tetragonal HfH$_2$ by r²SCAN -> interband contribution to ε$_2$ at 0.5 eV 34, interband contribution to ε$_2$ at 0.75 eV 33, interband contribution to ε$_2$ at 1 eV 26, interband contribution to ε$_2$ at 1.25 eV 25, interband contribution to ε$_2$ at 1.5 eV 23, interband contribution to ε$_2$ at 2 eV 17